Calculated properties

Within r²SCAN, zinc blende AlN with Mg on 6.25% of the cation sites and compensating vacancies on 2.08% of the N sites (stress-free, one quasi-random Al45Mg3N47 cell) (remark: not checked against measurements) is found to have an energy relative to the wurtzite phase of 46.4 meV per formula unit.
Within GGA-PBEsol, NaCl-type Al0.67Sc0.33N with 2.08% Zn and 2.08% Si substitution on the cation sublattice (cell and ions relaxed to zero stress, single Al30Sc16SiZnN48 SQS cell) (remark: the same calculation in r2SCAN+rVV10 missed its lab check) is found to have an energy relative to the wurtzite phase of 48.5 meV per formula unit.
Within HSE06 on r2SCAN+rVV10 geometries, rock salt GaN with P on 2.08% of the anion sites (Ga48PN47 supercell, zero stress) (remark: the same calculation in r2SCAN+rVV10 missed its lab check) is found to have an energy relative to the wurtzite phase of 978.5 meV per formula unit.
Within GGA-PBEsol, indium-doped, cation-deficient Zn0.67Mg0.33O, hexagonal BN-like polymorph with planarity enforced, 8.33% dopant and 4.17% compensating vacancies on cation sites (cell and ions relaxed to zero stress, single Zn26Mg16In4O48 SQS cell) (remark: not checked against measurements) is found to have an energy relative to the wurtzite phase of 3.0 meV per formula unit.
anion-site P-doped (4.17%) layered hexagonal AlN, constrained flat (Al48P2N46 supercell, zero stress) was studied in HSE06 on r2SCAN+rVV10 geometries (remark: not checked against measurements), where its energy relative to the wurtzite phase equals 291.1 meV per formula unit.
Within GGA-PBEsol, zinc blende AlN with Li on 8.33% of the cation sites and Ta on 8.33% of the cation sites (stress-free, one quasi-random Al40Li4Ta4N48 cell) (remark: not checked against measurements) is found to have an energy relative to the wurtzite phase of 12.1 meV per formula unit.
Within DFT-LDA, layered hexagonal phase of GaN containing beryllium at 8.33% and zirconium at 8.33% of the cation sites, constrained to stay flat (cell and ions relaxed to zero stress, single Ga40Be4Zr4N48 SQS cell) (remark: not checked against measurements) is found to have an energy relative to the wurtzite phase of 358.3 meV per formula unit.
h-BN-like AlN with 25% Dy substitution on the cation sublattice, layers constrained to be planar (cell and ions relaxed to zero stress, single Al36Dy12N48 SQS cell) was studied in DFT-LDA (remark: not checked against measurements), where its energy relative to the wurtzite phase equals 206.5 meV per formula unit.
Within r²SCAN, zinc blende AlN co-doped with 12.5% Be and 12.5% Ti on the cation sites (cell and ions relaxed to zero stress, single Al36Be6Ti6N48 SQS cell) (remark: not checked against measurements) is found to have an energy relative to the wurtzite phase of 30.7 meV per formula unit.
NaCl-type AlN with 4.17% Ca and 4.17% Sn substitution on the cation sublattice (cell and ions relaxed to zero stress, single Al44Ca2Sn2N48 SQS cell) was studied in DFT-LDA (remark: the same calculation in r2SCAN+rVV10 missed its lab check), where its energy relative to the wurtzite phase equals 237.4 meV per formula unit.
zinc blende GaN co-doped with 8.33% Sr and 8.33% Ge on the cation sites (cell and ions relaxed to zero stress, single Ga40Sr4Ge4N48 SQS cell) was studied in HSE06 on r2SCAN+rVV10 geometries (remark: not checked against measurements), where its energy relative to the wurtzite phase equals 7.2 meV per formula unit.
NaCl-type AlN with 8.33% Ga and 8.33% La substitution on the cation sublattice (cell and ions relaxed to zero stress, single Al40Ga4La4N48 SQS cell) was studied in DFT-LDA (remark: the same calculation in r2SCAN+rVV10 missed its lab check), where its energy relative to the wurtzite phase equals 395.7 meV per formula unit.
Within HSE06 on r2SCAN+rVV10 geometries, rock salt AlN with As on 2.08% of the anion sites (Al48N47As supercell, zero stress) (remark: the same calculation in r2SCAN+rVV10 missed its lab check) is found to have an energy relative to the wurtzite phase of 356.8 meV per formula unit.
Within GGA-PBEsol, zinc blende AlN with Ga on 12.5% of the cation sites and Lu on 12.5% of the cation sites (stress-free, one quasi-random Al36Ga6Lu6N48 cell) (remark: not checked against measurements) is found to have an energy relative to the wurtzite phase of 45.2 meV per formula unit.
layered hexagonal phase of GaN containing magnesium at 4.17% and germanium at 4.17% of the cation sites, constrained to stay flat (cell and ions relaxed to zero stress, single Ga44Mg2Ge2N48 SQS cell) was studied in GGA-PBEsol (remark: not checked against measurements), where its energy relative to the wurtzite phase equals 446.3 meV per formula unit.
layered hexagonal (held flat) GaN with Zn on 12.5% of the cation sites and W on 4.17% of the cation sites (stress-free, one quasi-random Ga40Zn6W2N48 cell) was studied in GGA-PBEsol (remark: not checked against measurements), where its energy relative to the wurtzite phase equals 348.4 meV per formula unit.
Within DFT-LDA, layered hexagonal phase of AlN containing strontium at 8.33% and zirconium at 8.33% of the cation sites, constrained to stay flat (cell and ions relaxed to zero stress, single Al40Sr4Zr4N48 SQS cell) (remark: not checked against measurements) is found to have an energy relative to the wurtzite phase of 216.5 meV per formula unit.
zinc blende Zn0.67Mg0.33O with Sc on 8.33% of the cation sites and compensating vacancies on 4.17% of the cation sites (stress-free, one quasi-random Zn26Mg16Sc4O48 cell) was studied in GGA-PBEsol (remark: not checked against measurements), where its energy relative to the wurtzite phase equals 50.9 meV per formula unit.
Within DFT-LDA, layered hexagonal phase of GaN containing lithium at 12.5% and titanium at 25% of the cation sites, constrained to stay flat (cell and ions relaxed to zero stress, single Ga30Ti12Li6N48 SQS cell) (remark: not checked against measurements) is found to have an energy relative to the wurtzite phase of 152.4 meV per formula unit.
NaCl-type Al0.67Sc0.33N with 8.33% Mg and 8.33% Si substitution on the cation sublattice (cell and ions relaxed to zero stress, single Al24Sc16Si4Mg4N48 SQS cell) was studied in r2SCAN+rVV10 (remark: this method missed its lab check), where its energy relative to the wurtzite phase equals 129.2 meV per formula unit.
Within HSE06 on r2SCAN+rVV10 geometries, layered hexagonal phase of AlN containing magnesium at 12.5% and tungsten at 4.17% of the cation sites, constrained to stay flat (cell and ions relaxed to zero stress, single Al40Mg6W2N48 SQS cell) (remark: not checked against measurements) is found to have an energy relative to the wurtzite phase of 129.3 meV per formula unit.
layered hexagonal (held flat) AlN with Mg on 25% of the cation sites and Zr on 25% of the cation sites, with the dopants filling adjacent basal planes in turn (Al24Mg12Zr12N48 supercell, zero stress) was studied in HSE06 on r2SCAN+rVV10 geometries (remark: not checked against measurements), where its energy relative to the wurtzite phase equals 15.8 meV per formula unit.
Within GGA-PBEsol, layered hexagonal (held flat) ZnO with Y on 8.33% of the cation sites and compensating vacancies on 4.17% of the cation sites (stress-free, one quasi-random Zn42Y4O48 cell) (remark: not checked against measurements) is found to have an energy relative to the wurtzite phase of 115.5 meV per formula unit.
Within DFT-LDA, zinc blende AlN co-doped with 8.33% Li and 8.33% P on the cation sites (cell and ions relaxed to zero stress, single Al40Li4P4N48 SQS cell) (remark: not checked against measurements) is found to have an energy relative to the wurtzite phase of -36.9 meV per formula unit.
layered hexagonal phase of Al0.67Sc0.33N containing zinc at 8.33% and titanium at 8.33% of the cation sites, constrained to stay flat (cell and ions relaxed to zero stress, single Al24Sc16Ti4Zn4N48 SQS cell) was studied in HSE06 on r2SCAN+rVV10 geometries (remark: not checked against measurements), where its energy relative to the wurtzite phase equals 43.5 meV per formula unit.
zinc blende AlN with Li on 12.5% of the cation sites and P on 12.5% of the cation sites (stress-free, one quasi-random Al36Li6P6N48 cell) was studied in r2SCAN+rVV10 (remark: not checked against measurements), where its energy relative to the wurtzite phase equals -92.2 meV per formula unit.